First-principles data

| Formula | Symmetry | System | Method | Remark | Result |
|---|---|---|---|---|---|
| film of YF3 (101) on hexagonal CdSe (11-20) | - | - | r2SCAN+rVV10 | - | interfacial work of separation 0.323 J/m2; shortest nearest-neighbour distance across the interface 2.40 Å; interface dipole barrier -0.262 eV |
| film of ZrTe (10-10) on NaCl (100), coincidence cell 2 | - | - | r2SCAN+rVV10 | this method failed a lab check: work of separation | interfacial work of separation 0.321 J/m2 |
| film of CaSe (100) on ScAlN2 (110) [wurtzite (10-10)] | - | - | r2SCAN+rVV10 | - | interfacial work of separation 0.879 J/m2; shortest nearest-neighbour distance across the interface 2.41 Å; interface dipole barrier 0.628 eV |
| cubic ZnS (110)/LiC (101) | - | - | r2SCAN+rVV10 with HSE06 band edges | - | barrier height for holes going from ZnS to LiC 1.42 eV; barrier height for electrons going from LiC to ZnS 0.183 eV |
| film of YH2 (111) on HfN (100) | - | - | r2SCAN+rVV10 | - | interfacial work of separation 1.74 J/m2; shortest nearest-neighbour distance across the interface 1.92 Å; work function of YH2 minus that of HfN 0.697 eV |
| film of Sc5Si3 (0001) on ThO2 (111) | - | - | r2SCAN+rVV10 | - | shortest nearest-neighbour distance across the interface 2.03 Å; interface dipole barrier 1.57 eV |
| LiPb (11-20)/LiF (100) interface, coincidence cell 2 | - | - | r2SCAN+rVV10 with HSE06 band edges | this method failed a lab check: a barrier's change between two metals on one substrate | n-type Schottky barrier 5.33 eV; p-type Schottky barrier 6.52 eV |
| film of bcc W (110) on BeSe (110) | - | - | r2SCAN+rVV10 | - | shortest nearest-neighbour distance across the interface 2.38 Å; interface dipole barrier 0.900 eV |
| film of SrSe (100) on Cu2CdSnTe4 (001) | - | - | r2SCAN+rVV10 | - | interfacial work of separation 0.548 J/m2; shortest nearest-neighbour distance across the interface 2.41 Å; interface dipole barrier -0.996 eV |
| In0.875Ga0.125As–Al0.5Ga0.5As0.3125Sb0.6875 heterointerface (substrate: In0.375Al0.625As(001)) | - | - | HSE06 + spin-orbit coupling | - | barrier height for electrons going from In0.875Ga0.125As to Al0.5Ga0.5As0.3125Sb0.6875 1.06 eV; barrier height for holes going from In0.875Ga0.125As to Al0.5Ga0.5As0.3125Sb0.6875 -0.283 eV; calculated bandgap of In0.875Ga0.125As 0.376 eV; calculated bandgap of Al0.5Ga0.5As0.3125Sb0.6875 1.15 eV |
| film of SrF2 (110) on CoF2 (100) | - | - | r2SCAN+rVV10 | - | interfacial work of separation 0.516 J/m2; shortest nearest-neighbour distance across the interface 1.96 Å; interface dipole barrier -1.65 eV |
| film of bcc W (110) on CoGa (110) | - | - | r2SCAN+rVV10 | - | interfacial work of separation 4.83 J/m2; shortest nearest-neighbour distance across the interface 2.55 Å; work function of W minus that of CoGa -0.257 eV |
| tetragonal NbW9 intermetallic | P4/mmm, No. 123 | (1 0 5)-oriented surface | DFT (r2SCAN) | - | work function 4.79 eV |
| BaHCl (001)/SrZrN2 (10-14) | - | - | r2SCAN+rVV10 with HSE06 band edges | - | barrier height for holes going from BaHCl to SrZrN2 -2.67 eV; barrier height for electrons going from SrZrN2 to BaHCl 0.612 eV |
| Hf6IrSb2 | P-62m | - | DFT (r2SCAN) | - | B_0 138 GPa |
| HfSe2/MoSe2 vdW heterojunction | - | - | r2SCAN+rVV10 with HSE06 band edges | - | barrier height for electrons going from MoSe2 to HfSe2 -0.906 eV |